DFT results

rev-vdW-DF2 run on a-SiO₂ terminated by OH at an areal density of 4.1 nm⁻², band of the bend of OH bonded to Hf and Si (one mode per cell) at the reacting site after the step O-H* + HfCl4 → O-HfCl3* + HCl, 1.5 nm² cell (remark: not checked against measurements; one small patch, and a learned potential made the glass; the product may have lower forms) finished: per-cell infrared absorption intensity for light polarized normal to the surface = 75 km/mol
ωB97M-V//PBE0-D3(BJ) run on gas-phase reaction SbI3 + H2O → SbI2(OH) + HI (remark: not checked against measurements) finished: ΔH(298 K) of reaction = 60.7 kJ/mol, Gibbs free energy of reaction at 298 K and 1 bar = 57 kJ/mol, Gibbs free energy of reaction at 500 K and 1 bar = 53 kJ/mol, Gibbs free energy of reaction at 700 K and 1 bar = 49 kJ/mol
HSE06 on r2SCAN geometries run on amorphous InGaZnO4 of low density (5.53 g/cm³), O atom (neighbours Ga at 1.94 Å (which has 4 O), Zn at 2.04 Å (4 O), In at 2.26 Å (4 O), In at 2.32 Å (6 O); 2.91 Å from the defect) at an O vacancy holding one H (charge +1; as H on metal; the missing O was bonded to 2 In and 1 Zn; nearest metals In at 1.9 Å, In at 2.0 Å, In at 3.2 Å, Zn at 3.4 Å and In at 3.4 Å) (remark: such values missed their lab check; a learned potential made the glass; includes a lasting rearrangement of the glass; the sign means little, as η is near 1) finished: ¹⁷O quadrupolar coupling constant C_Q = -3.44 MHz, quadrupole asymmetry parameter η = 0.95
r2SCAN+rVV10//rev-vdW-DF2 run on BO on the Al/Ni-terminated (110) surface of NiAl (remark: the same calculation in rev-vdW-DF2 missed its lab check) finished: energy of formation from BH₃(g), H₂O(g) and H₂(g) = -1.89 eV
rev-vdW-DF2 run on reaction Al(N(CH3)2)(Cp)* → Al(N(CH3)2)* + (Cp)* on Al-terminated γ-TiAl(110) finished: Al–C distance in the transition state, breaking bond = 3.32 angstrom, absolute value of the transition-state imaginary frequency, frozen slab = 26 cm⁻¹, q_Bader(ads) at the TS = -0.95 e, ZPE correction to the forward barrier = -0.04 eV
ωB97M-V/SMD//B3LYP-D4 run on the intermediate in the aqueous oxidation of the Si-Si bond of Si(OSiH3)(SiH3)(OH)-SiH3 (a cluster model of silicon with oxygen) by peracetic acid, 3 further explicit waters, etchant at 1 mol/L, multistep oxidation; at this point: adduct finished: Wiberg index of the scissile Si–Si bond to the leaving group = 0.91, net atomic charge of the silicon centre from intrinsic atomic orbitals = 1.00 e, IAO atomic charge on the departing Si atom = 0.36 e
scalar-relativistic MP2 run on isolated neutral Ba–Pt atom pair, lowest electronic state found, classical scattering by the repulsive part of the potential, by centre-of-mass energy (remark: not checked against measurements) finished: diffusion cross-section Q⁽¹⁾ at E = 100 eV = 5.63 Å², diffusion cross-section Q⁽¹⁾ at E = 300 eV = 3.84 Å²
r2SCAN+rVV10 run on Sb-substituted wurtzite AlN (4.17% cation-site substitution), stress-free, one quasi-random Al46Sb2N48 cell finished: longitudinal bulk acoustic wave velocity along the c axis, open circuit = 10.37 km s⁻¹
r2SCAN+rVV10 run on isolated Cu adatom on Pt(111) (remark: this method missed its lab check on metal adatoms; the program warned about an electronic state) finished: energy of adsorption from the free atom (negative for stable adsorption) = -3.730 eV
r2SCAN+rVV10 run on clean Ru(0001), surface Ru atom (bonded to 9 Ru, and to Sn of the adsorbate; level with the adsorbate-free surface's top heavy atom; one of 2 alike) beside intact adsorbed Sn(NMe2)4, coverage 0.99 per nm² (remark: partly dissociated, with a bond stretched by over 18%; at best metastable, as a reacted form is lower) finished: min. Ru-Ru bond distance = 2.57 angstrom, longest Ru–Ru bond length = 2.72 angstrom, length of the Ru-Sn bond to the adsorbed species = 2.78 angstrom
ωB97M-V//ωB97X-D3(BJ) run on gas-phase dissociative electron attachment e⁻ + Te(NMe2)2 → Te(NMe2) + NMe2⁻ (remark: not checked against measurements) finished: thermodynamic threshold energy at 0 K = 1.26 eV
ωB97X-D3(BJ) run on gaseous 2-C4F8, name: (E)-octafluoro-2-butene finished: zero-point energy = 1.289 eV
scalar-relativistic r2SCAN run on isolated neutral Mg–Rh atom pair, lowest electronic state found, spin-unrestricted finished: expectation value of S² at a separation of 1.1 Å = 0.75, expectation value of S² at a separation of 1.2 Å = 0.76, expectation value of S² at a separation of 1.3 Å = 0.78, expectation value of S² at a separation of 1.4 Å = 0.78, expectation value of S² at a separation of 1.5 Å = 0.77, expectation value of S² at a separation of 1.6 Å = 0.76
transition-state theory on r2SCAN+rVV10 run on amorphous HfO2 with 6.7 OH per nm², tricarbonyl(trimethylenemethane)ruthenium adsorbed on a full inhibitor layer of ethanol (bound by EtOH + OH* → C2H5O* + H2O; 5.9 per nm²), less one molecule per cell,, 1.19 nm² cell, gas at 10 Pa (remark: not checked against measurements; one patch of a glass that a learned potential made; with estimated vibrations) finished: log10 θ_mol,eq (fractional, non-reactive) at 250 °C = -8.0
ωB97X-D3(BJ) run on gaseous SiMe3Cl⁺, doublet, cation of: chlorotrimethylsilane finished: net Hirshfeld charge on the Si atom = 0.50 e, least positive Hirshfeld charge on one methyl ligand = 0.08 e, most positive methyl ligand charge (Hirshfeld) = 0.33 e, net Hirshfeld charge on the Cl atom = 0.01 e, Hirshfeld spin density on Si = 0.15, min. Hirshfeld spin on one Me ligand = 0.05
PBEsol run on Si-substituted Pca2₁ ZrO₂, 6.25% of cation sites, (111) film at 0% biaxial strain, one quasi-random Zr30Si2O64 cell, uniform polarization reversal with oxygen crossing the cation planes, through Pbcm (remark: not checked against measurements) finished: energy barrier for polarization reversal = 173.0 meV per formula unit, energy difference between the reversed and initial states at fixed dopant positions = 0.2 meV per formula unit, ferroelectric polarization Ps along c, half of the total reversal 2P_s = 78.7 μC cm⁻²
HSE06 on r2SCAN geometries run on heavily doped InAs (F-43m) with 3.7% substitution of As by S ([S] = 6.6×10²⁰ cm⁻³), periodic array of neutral dopants, at the undoped r2SCAN+rVV10 lattice, no spin-orbit coupling (remark: not checked against measurements; the sampled k-points may miss some valleys) finished: electron Fermi energy (EF − Ec) with the donors replaced by host atoms and their electrons compensated by jellium = 1.402 eV
r²SCAN run on 4H-carborundum, complex formed by Si-site Al and Si-site B, 4H polytype, charge 0, Cs symmetry, local vibrational mode: the 2nd highest of 3, in a phonon gap (remark: the structure may be metastable in r2SCAN) finished: kinetic energy fraction of the mode localized on a C neighbor at 1.68 Å from the defect B = 0.42, kinetic energy fraction of the mode localized on a C neighbor at 1.66 Å from the defect B = 0.18, kinetic energy distribution (KED) fraction for the B atom in the defect = 0.12
LDA on r2SCAN+rVV10 geometries run on m-ZrO₂ (011) slab in vacuum (P21/c, 8 cation layers), with 3 HCl taken up on each face per 38 Å² cell (remark: not checked against measurements; sensitive to the arrangement of H) finished: size of the vacuum-level shift from one face to the other = 0.00 eV
binary-encounter-Bethe (BEB) theory on Hartree-Fock orbitals with an ωB97M-V threshold run on gaseous RhMeF, name: fluoro(methyl)rhodium (remark: not checked against measurements; Hartree-Fock's electronic state may differ from DFT's) finished: k_ion (Maxwellian electrons, kBT = 2 eV) = 1.7e-16 m³/s, k_ion (Maxwellian electrons, kBT = 3 eV) = 1.5e-15 m³/s, k_ion (Maxwellian electrons, kBT = 5 eV) = 1e-14 m³/s, k_ion (Maxwellian electrons, kBT = 10 eV) = 5.7e-14 m³/s
RPBE//rev-vdW-DF2 run on the reaction TaBr5* + AlCl2* → TaBr4* + AlBrCl2* on Al-terminated Al3Ta(110) (remark: this method puts whole depositions too far uphill) finished: ΔE_rxn (species adsorbed separately) = -1.49 eV
CCSD(T)//ωB97X-D3(BJ) run on reaction CoCl₃(g) → CoCl₂(g) + Cl(g) (remark: not checked against measurements) finished: BDE at 0 K = 1.82 eV
CCSD(T)//ωB97X-D3(BJ) run on reaction CHF₂O(g) → CHF₂(g) + O(g), parent molecule: difluoromethoxy radical (remark: not checked against measurements) finished: BDE at 0 K = 4.19 eV
r2SCAN+rVV10 run on Gd,Si-codoped polar orthorhombic (Pca2_1) ZrO₂ with Gd on 12.5% and Si on 6.25% of the cation sites and compensating vacancies on 3.12% of the O sites, stress-free, one quasi-random Zr26Gd4Si2O62 cell (remark: the polar phase is strongly distorted) finished: mass per unit volume = 6.102 g/cm3, effective polar phonon frequency = 243 cm⁻¹
HSE06 run on cubic yttrium sesquioxide, Y monovacancy, charge +2, spin 3/2, on the Y site with 6 O at a mean 2.28 Å, about C2 symmetry, nucleus: O with 3 Y at 2.28 to 2.40 Å, with the most spin, mean of 2 alike (remark: the state is in doubt; the ground state is unsure) finished: Fermi contact hyperfine coupling a_iso of ¹⁷O = -13.8 MHz, uniaxial hyperfine constant b of the oxygen-17 nucleus (A∥ = a + 2b) = -42.7 MHz, ¹⁷O quadrupole coupling constant = -16.6 MHz, η = 0.01, net unpaired spin inside the atomic Voronoi polyhedron = 0.907 electrons, net s-electron spin within the atom's projector augmented-wave sphere = 0.012 electrons
transition-state theory on rev-vdW-DF2//r2SCAN+rVV10 run on a-Al₂O₃ with an OH site density of 7.2 sites/nm², reaction Ru(tmm)(CO)3 → Ru(tmm)(CO)2* + CO (Ru(tmm)(CO)3 = tricarbonyl(trimethylenemethane)ruthenium) at a full inhibitor layer of bis(dimethylamino)dimethylsilane (bound by SiMe2(NMe2)2 + H* → SiC4H12N* + C2H7N; 1.8 per nm²), less one molecule per cell,, 1.11 nm² cell, gas at 10 Pa (remark: not checked against measurements; an unconfirmed saddle; one patch of a glass that a learned potential made; the slab has a lower form; with estimated vibrations) finished: Arrhenius Ea of the reaction from the adsorbed state at 250 °C = 1.53 eV, log k (base 10, k in s⁻¹) for the surface reaction from the adsorbed state at 250 °C = -1.4, log10 of the reverse rate constant in s⁻¹ at 250 °C = 6.2, log10 of the fraction of impinging molecules that react at 250 °C = -13.5
PBEsol (partly with r2SCAN force constants) + T-matrix and Boltzmann transport run on monoclinic gallium sesquioxide, Ga-site Sc, octahedral Ga site, neutral, 1e20 defects/cm³, 300 K, relaxation-time approximation (remark: the same calculation in r2SCAN missed its lab check) finished: frequency below which phonons contribute 50% of κL = 2.2 THz, cutoff phonon mean free path for 50% accumulation of κ_lat = 70 nm
ωB97X-D3(BJ) run on gas-phase ligand exchange Rh(MeCp)(chd) + AlH3 → RhH(chd) + AlH2(MeCp), chd: 1,3-cyclohexadiene finished: ΔSTS (298 K, 1 bar, singlet, step 1 of 2, vs. separated reactants) = -159.3 J/(mol K), ZPE contribution to ΔH‡ referenced to infinitely separated reactants (singlet channel, step 1 of 2) = 5.8 kJ/mol
r2SCAN+rVV10 run on clean Mo(110), reaction Mo(NtBu)2(NMe2)2 → Mo(NtBu)(NMe2)2* + NtBu* (Mo(NtBu)2(NMe2)2 = bis(tert-butylimido)bis(dimethylamido)molybdenum) at a full inhibitor layer of butanal (bound by butanal → C4H7O* + ½ H2; 5.9 per nm²), less one molecule per cell,, 1.54 nm² cell (remark: not checked against measurements; a structure isn't fully relaxed; a surface atom is drawn up, over an unknown barrier; from a constrained structure, not a true saddle; its electronic state is in doubt) finished: transition-state energy relative to the separated reactants = 5.87 eV, reaction barrier from the adsorbed state = 6.61 eV, shift of the transition-state energy by the inhibitor, inhibited less uninhibited surface, each at its best site = 10.70 eV
binary-encounter-Bethe (BEB) theory on Hartree-Fock orbitals with an ωB97M-V threshold run on gaseous RuBr3, name: ruthenium tribromide (remark: not checked against measurements; Hartree-Fock's electronic state may differ from DFT's) finished: σ_ion (total, electron impact, 70 eV) = 15.9 Å², σ_ion (total, electron impact, 100 eV) = 15.1 Å², σ_ion (total, electron impact, 200 eV) = 11.6 Å², σ_ion (total, electron impact, 500 eV) = 6.69 Å², σ_ion (total, electron impact, 1000 eV) = 4.02 Å²
PBE0-D3(BJ) run on the gas-phase reaction La(dmap)3 + H2O → La(OH)(dmap)2 + Hdmap, dmap: 1-dimethylamino-2-propoxo finished: imaginary frequency of the transition state (absolute value) = 511 cm⁻¹, d(O-H) of the breaking bond in the transition state = 1.267 angstrom, d(La-O) of the breaking bond in the transition state = 2.560 angstrom, d(O-H) of the forming bond in the transition state = 1.152 angstrom, d(La-O) of the forming bond in the transition state = 2.500 angstrom
RPBE + harmonic transition-state theory on rescaled r2SCAN geometries and vibrations run on Zr (zirconium) (P6₃/mmc), O interstitial migration, in the fastest direction, nearly isotropic (remark: the same calculation in r2SCAN missed its lab check on diffusivities) finished: log10 of the diffusion coefficient in m²/s at 100 °C = -29.5, log10 of the diffusion coefficient in m²/s at 400 °C = -19.1, log10 of the diffusion coefficient in m²/s at 800 °C = -14.2, diffusion Ea (local Arrhenius slope, 400 °C) = 1.73 eV, common logarithm of the diffusion frequency factor D₀ in m²/s at 400 °C = -6.1